We ran HSE06 hybrid DFT on MgGeP2 (I-42d) (+2% biaxial strain in the (100) plane, other dimensions held) and found that its calculated band gap is 2.2 eV. As measured, unstrained MgGeP2 (sphalerite, F-43m) has a band gap of 2.0 eV.
We ran AM05 on BaCuGaGe2 (I-4m2) (remark: doubtful: it includes the strain energy of another functional's geometry) and found that its formation energy is -0.4 eV/atom.
We ran HSE06 hybrid DFT on InAlPAs (Cc) and found that its calculated band gap is 2.1 eV.
We ran PET-MAD-S 1.6 (machine-learned potential) on Ca2AuP (Fm-3m) and found that its shear modulus (Hill average) is 30.62 GPa, its Young's modulus (Hill average) is 77.15 GPa, its elastic constant C11 is 120.5 GPa, its elastic constant C12 is 20.05 GPa, its elastic constant C44 is 21.73 GPa and its Poisson's ratio (Hill average) is 0.260.
When TlTeS (P1) (+1.5% biaxial strain in the (001) plane) is calculated with r2SCAN meta-GGA, the longest distance from Te to its first shell of neighbours is 3.217 Å and the strain normal to the (001) plane is -1.560 %.
We ran PET-OMAD-S (machine-learned potential) on Sc2IrCu (Fm-3m) and found that its volume is 16 Å³/atom.
When Zn3MoO6 (R3) is calculated with HSE06 hybrid DFT, the calculated band gap is 3.2 eV.
When Cs2SeCl4Br2 (I4/mmm) is calculated with HSE06 hybrid DFT, the calculated band gap is 3.1 eV.
We ran DFT (PBEsol) on Cs3InP2 (Ibam) and found that its lowest optical phonon at the zone centre (negative if imaginary) is 33.71 cm⁻¹.
When CaAlNi4 (F-43m) is calculated with HSE06 hybrid DFT, the bulk modulus is 128 GPa.
When Sr3Hf3Sb2P4 (P-1) is calculated with r2SCAN meta-GGA, the density of states within about 0.4 eV of the Fermi level is 0.164 states/eV per atom.
We ran r2SCAN meta-GGA on SrPb5Te6 (C2/m) and found that its lowest optical phonon at the zone centre (negative if imaginary) is 25.60 cm⁻¹.